Simulation summary

Calculations on a C atom (bonded to 3 H and F) of intact adsorbed CH3F on Ru(0001) (clean surface) (adsorption density 0.99 nm⁻²) with r²SCAN ΔSCF on r²SCAN+rVV10 geometries (remark: its lab check passed, but had no case like this) yield a binding energy of the C 1s photoemission line (zero at the Fermi level, calibrated using one measured line) of 286.78 eV.
With HSE06 ΔSCF on r²SCAN+rVV10 geometries, we obtain for a C atom (bonded to H and 2 C, and to Al of the surface; one of 2 alike) of intact adsorbed RuCp2 on clean AlN(10-10) (adsorption density 1.08 nm⁻²) (remark: its lab check passed, but had no case like this; partly dissociated, with a bond stretched by over 18%) a C 1s binding energy (referenced to the vacuum level of the adsorbate-free surface, calibrated to one measured line) of 289.47 eV.
Calculations on a C atom (in C13H17HfO; bonded to 3 H and C; one of 2 alike) of the adsorbed product of the step O-H* + Hf(MeCp)2Me(OMe) → O-Hf(MeCp)2(OMe)* + CH4 on (-111)-oriented monoclinic HfO2 after surface hydroxylation (2.3 × 10¹⁴ terminal and 2.3 × 10¹⁴ bridging OH groups/cm²) (adsorption density 0.76 nm⁻²) with r²SCAN ΔSCF on r²SCAN+rVV10 geometries (remark: its lab check passed, but had no case like this; the product may have lower forms) yield a C 1s binding energy (referenced to the vacuum level of the adsorbate-free surface, calibrated to one measured line) of 290.26 eV.
With PBEsol ΔSCF on r²SCAN+rVV10 geometries, we obtain for a C atom (in C3H8N; bonded to 3 H and N) of the adsorbed product of the step Hf(NEtMe)4 → Hf(NEtMe)3* + NEtMe* on clean TiN(100) (adsorption density 0.86 nm⁻²) (remark: its lab check passed, but had no case like this; the product may have lower forms; the hole is probably overscreened in this small cell) a binding energy of the C 1s photoemission line (zero at the Fermi level, calibrated using one measured line) of 286.08 eV.
With PBEsol ΔSCF on r²SCAN+rVV10 geometries, we obtain for a C atom (in CH3; bonded to 3 H, and to In of the surface) of reacted ZnMe2 (split into CH3Zn (on O) and CH3 (on In)) on bare amorphous InGaZnO4 (coverage 0.86 per nm²) (remark: its lab check passed, but had no case like this; one small patch, and a learned potential made the glass; other products may be lower) a C 1s binding energy (referenced to the vacuum level of the adsorbate-free surface, calibrated to one measured line) of 289.68 eV.
With PBEsol ΔSCF on r²SCAN+rVV10 geometries, we obtain for a C atom (bonded to 3 F and C; 2.7 Å above the adsorbate-free surface's top heavy atom) of intact adsorbed hexafluoroacetylacetone (enol) on bare CoSi2(111), ending in a Si-Co-Si trilayer (coverage 0.91 per nm²) (remark: its lab check passed, but had no case like this) a binding energy of the C 1s photoemission line (zero at the Fermi level, calibrated using one measured line) of 291.25 eV.
With HSE06 ΔSCF on r²SCAN+rVV10 geometries, we obtain for a C atom (in C6H16HfN2; bonded to 3 H and N; C-N 1.44 Å) of reacted Hf(NEtMe)4 (split into C6H16HfN2 (on O and Si) and 2 × C3H8N (on Si)) on dried amorphous SiO2 substrate with exposed, strained silicon sites and 1.4 × 10¹⁴ free OH groups per cm² (adsorption density 0.69 nm⁻²) (remark: its lab check passed, but had no case like this; one small patch, and a learned potential made the glass; the surface is metastable, as it has a lower form; other products may be lower) a C 1s binding energy (referenced to the vacuum level of the adsorbate-free surface, calibrated to one measured line) of 291.32 eV.
With r²SCAN ΔSCF on r²SCAN+rVV10 geometries, we obtain for a C atom (in C9H9O3Ru; bonded to 2 H, C and Ru; C-C 1.43 Å, C-Ru 2.18 Å) of the adsorbed product of the step Ru(dmbd)(CO)3 → C9H9O3Ru* + H* (Ru(dmbd)(CO)3 dissociates at a C-H bond of one of the diene's methyls; dmbd = 2,3-dimethylbutadiene) on Pt(111) (clean surface) (adsorption density 0.94 nm⁻²) (remark: its lab check passed, but had no case like this; the program warned about the relaxation's electronic state; the product may have lower forms; a charge-transfer final state, so the main line may lie higher) a binding energy of the C 1s photoemission line (zero at the Fermi level, calibrated using one measured line) of 283.91 eV.
With PBEsol ΔSCF on r²SCAN+rVV10 geometries, we obtain for a C atom (bonded to O and 2 C, and to Ru of the surface; one of 2 alike) of intact adsorbed hexafluoroacetylacetone (enol) on bare RuAl(110) (coverage 1.00 per nm²) (remark: its lab check passed, but had no case like this) a binding energy of the C 1s photoemission line (zero at the Fermi level, calibrated using one measured line) of 285.89 eV.
With HSE06 ΔSCF on r²SCAN+rVV10 geometries, we obtain for a C atom (in a molecule with no bond to the surface; bonded to H and 2 C; one of 5 alike) of intact adsorbed aniline on α-Al2O3 (0001) (hydroxylated, bridging OH: 15.3 nm⁻²) (adsorption density 0.73 nm⁻²) a C 1s binding energy (referenced to the vacuum level of the adsorbate-free surface, calibrated to one measured line) of 289.42 eV.
Calculations on a C atom (in C2H5; bonded to 3 H and C) of reacted AlEt3 (split into C4H10Al (on Ni) and C2H5 (on Si)) on bare, unpassivated NiSi(010) (space group No. 62, Pnma setting, b shortest) (adsorption density 0.89 nm⁻²) with r²SCAN ΔSCF on r²SCAN+rVV10 geometries (remark: its lab check passed, but had no case like this; the thin slab distorts; the surface is metastable, as it has a lower form; other products may be lower) yield a binding energy of the C 1s photoemission line (zero at the Fermi level, calibrated using one measured line) of 284.40 eV.
Calculations on a C atom (bonded to 3 F and C; C-F 1.33 to 1.39 Å, C-C 1.50 Å) of intact adsorbed hexafluoroacetylacetone (enol) on W(110) (clean surface) (adsorption density 0.88 nm⁻²) with PBEsol ΔSCF on r²SCAN+rVV10 geometries (remark: its lab check passed, but had no case like this) yield a binding energy of the C 1s photoemission line (zero at the Fermi level, calibrated using one measured line) of 291.48 eV.